{"compound": "ordered PtSSe0.5Te0.5", "space_group": "Pm", "system": "I substituting for Te, 1 in 4", "method": "optB88-vdW", "electronic density of states near the Fermi level (within about 0.4 eV) [states/eV per atom]": 0.291}
{"compound": "AlAg", "space_group": "R-3m", "method": "DFT (LDA)", "electronic density of states near the Fermi level (within about 0.4 eV) [states/eV per atom]": 0.330}
{"compound": "Ni6FePt", "space_group": "Fm-3m", "method": "revPBE", "electronic density of states near the Fermi level (within about 0.4 eV) [states/eV per atom]": 1.127, "DOS spin polarization near EF [%]": -58.03, "highest spin moment of any atom [μB]": 3.016}
{"compound": "NbHfN2", "space_group": "Pmma", "method": "DFT (LDA)", "electronic density of states near the Fermi level (within about 0.4 eV) [states/eV per atom]": 0.404}
{"compound": "Al8TiTa", "space_group": "P2/m", "method": "revPBE", "electronic density of states near the Fermi level (within about 0.4 eV) [states/eV per atom]": 0.531}
{"compound": "Hf5ZrCN5", "space_group": "Cm", "method": "DFT (r2SCAN)", "electronic density of states near the Fermi level (within about 0.4 eV) [states/eV per atom]": 0.264, "ΔH_mix relative to Hf6CN5 (C2/m) and Zr6CN5 (C2/m) [meV per atom]": -5.226}
{"compound": "PbSiGe2", "space_group": "R3m", "method": "DFT (LDA)", "electronic density of states near the Fermi level (within about 0.4 eV) [states/eV per atom]": 0.170}
{"compound": "NbSe2", "system": "Bi substituting for Nb in a sheet, 25% Bi", "method": "LDA (VWN)", "remark": "doubtful", "electronic density of states near the Fermi level (within about 0.4 eV) [states/eV per atom]": 0.544}
{"compound": "B1 lanthanum monosulphide", "system": "Se substituting for S, 3.7% Se", "method": "optB88-vdW", "electronic density of states near the Fermi level (within about 0.4 eV) [states/eV per atom]": 0.491}
{"compound": "HfTaSe4", "space_group": "P-6m2", "method": "DFT-PBE", "electronic density of states near the Fermi level (within about 0.4 eV) [states/eV per atom]": 0.463}
{"compound": "GeSi7", "space_group": "R3", "system": "Al substituting for Ge, 1 in 4", "method": "DFT-PBEsol", "electronic density of states near the Fermi level (within about 0.4 eV) [states/eV per atom]": 0.146}
{"compound": "Ti6C5N", "space_group": "C2/m", "method": "rev-vdW-DF2", "electronic density of states near the Fermi level (within about 0.4 eV) [states/eV per atom]": 0.195}
{"compound": "MoTaCN", "space_group": "P-6m2", "system": "Cl substituting for N, 1 in 8", "method": "DFT-PBEsol", "electronic density of states near the Fermi level (within about 0.4 eV) [states/eV per atom]": 0.442}
{"compound": "GST-124", "space_group": "R-3m", "system": "Sn substituting for Ge, 1 in 4", "method": "DFT (r2SCAN)", "electronic density of states near the Fermi level (within about 0.4 eV) [states/eV per atom]": 0.452}
{"compound": "MoNbSe2S2", "space_group": "P-6m2", "system": "Bi substituting for S, 12.5% Bi", "method": "r2SCAN+D3(BJ)-ATM", "electronic density of states near the Fermi level (within about 0.4 eV) [states/eV per atom]": 0.489}
{"compound": "Ga2CO", "space_group": "Cm", "method": "revPBE+D3", "electronic density of states near the Fermi level (within about 0.4 eV) [states/eV per atom]": 0.106}
{"compound": "Si2CGe", "space_group": "Pm", "method": "DFT-PBEsol", "electronic density of states near the Fermi level (within about 0.4 eV) [states/eV per atom]": 0.087}
{"compound": "famatinite Cu3SbS4", "space_group": "I-42m", "system": "As substituting for Sb, 1 in 4", "method": "DFT-PBEsol", "electronic density of states near the Fermi level (within about 0.4 eV) [states/eV per atom]": 0.309}
{"compound": "Ir3CoMn4Si4", "space_group": "Pm", "method": "DFT (LDA)", "electronic density of states near the Fermi level (within about 0.4 eV) [states/eV per atom]": 0.759, "DOS spin polarization near EF [%]": -16.67, "highest spin moment of any atom [μB]": 2.843, "ΔH_mix relative to MnCoSi (Pnma) and MnIrSi (Pnma) [meV per atom]": 13.17}
{"compound": "TaNbS2F4", "space_group": "P4/mmm", "system": "neutral Nb vacancy, 32-atom cell", "method": "DFT-PBEsol", "remark": "doubtful: the average over energy may be far from the value at the Fermi level itself, and can even change the other way", "electronic density of states near the Fermi level (within about 0.4 eV) [states/eV per atom]": 0.318}
{"compound": "Al6MoTi", "space_group": "C2/m", "system": "neutral vacancy on the Al sublattice (next to 8 Al, 2 Mo and 2 Ti), 24-atom cell", "method": "DFT (r2SCAN)", "electronic density of states near the Fermi level (within about 0.4 eV) [states/eV per atom]": 0.359}
{"compound": "TaMo3S8", "space_group": "P-6m2", "method": "GFN1-xTB (tight binding)", "remark": "doubtful: it relaxed to a cell whose proportions differ from the given one's by over 8%", "electronic density of states near the Fermi level (within about 0.4 eV) [states/eV per atom]": 0.215}
{"compound": "Ir3LaB2", "space_group": "P6/mmm", "system": "neutral vacancy on the B sublattice, 36-atom cell", "method": "DFT (r2SCAN)", "electronic density of states near the Fermi level (within about 0.4 eV) [states/eV per atom]": 0.369}
{"compound": "TaNBr", "space_group": "P3m1", "method": "DFT (LDA)", "electronic density of states near the Fermi level (within about 0.4 eV) [states/eV per atom]": 0.398}